compound & space group & functional & result \\
\hline
orthorhombic La₂OSe₂ & Pnma & r2SCAN+rVV10 & average on-site force constant of La 140 N/m; average on-site force constant of O 113 N/m; average on-site force constant of Se 87 N/m \\
tetragonal Sr₂Ag₂TeSeF₂ & P4mm & DFT (r2SCAN) & gravimetric heat capacity at constant volume (298 K) 0.300 J g⁻¹ K⁻¹ \\
monoclinic ordered TiGe₀.₇₅Si₀.₂₅ & P2₁/m & DFT (r2SCAN) & rms atomic displacement of titanium per Cartesian direction at 298 K 0.068 Å; rms atomic displacement of germanium per Cartesian direction at 298 K 0.067 Å; rms atomic displacement of silicon per Cartesian direction at 298 K 0.068 Å \\
tetragonal LaYZn₂As₂O₂ & P4mm & DFT (r2SCAN) & static relative permittivity 24.7 \\